- the aqueous cleavage of the Si-Ge bond of SiH(GeH3)2-GeH3 (a cluster model of SiGe) by HF2⁻ with NH4⁺, 3 further explicit waters, etchant at 1 mol/L, its parts already together, an alternative to the lowest path found, associative path: LC-ωPBE-D3(BJ)/SMD//B3LYP-D4 (remark: this method missed its lab check; ωB97M-V's barriers for Ge and SiGe are far above those from measured etch rates) Gibbs free energy of activation ΔG‡ at 25 °C for the greatest climb from the reactants or any previously reached minimum 115.2 kJ mol⁻¹
- interfacial Ru in the Mo(110)/N-TiN(111) coincidence interface (N-terminated TiN), A = 0.98 nm² per solute, coincidence lattice of 14:13 surface meshes, azimuthal rotation 0.8°, TiN strained by 0.2% and -2.7%: RPBE (remark: the same calculation in r2SCAN missed its lab check; an idealized interface, with no sites tried inside the TiN; the fracture surfaces are metastable) Rice-Wang strengthening energy per solute atom (positive = strengthening, negative = embrittling), solute remaining on the Mo surface -0.41 eV
- bare monoclinic ZrO2(-111), F atom (bonded to 2 Zr of the surface) of reacted hexafluorobutadiene (split into C4F4 (on O and Zr) and 2 × F (on Zr)), coverage 0.75 per nm²: r2SCAN ΔSCF on r2SCAN+rVV10 geometries (remark: not checked against measurements; other products may be lower) ΔBE F 1s vs. gaseous C<sub>4</sub>F<sub>6</sub> reference (F bonded to C, r(F–C) 1.35 Å) -4.68 eV, initial-state part of the F 1s shift (relative to F bonded to C in gaseous C4F6, F-C 1.35 Å) -2.47 eV, final-state (screening) part of the F 1s shift (relative to F bonded to C in gaseous C4F6, F-C 1.35 Å) -2.21 eV
- an extra Bi atom in amorphous Ti38B25N37, relaxed from the largest voids, mean over sites: DFT (r2SCAN) (remark: a learned potential made the glass) net Bader charge on Bi in the relaxed resting position -0.24 e, V<sub>B</sub>(Bi), relaxed site 25.8 Å3, magnetic moment of Bi at rest 0 Bohr magnetons, d<sub>min</sub>(Bi–X) at rest, X = any neighbouring atom 2.45 angstrom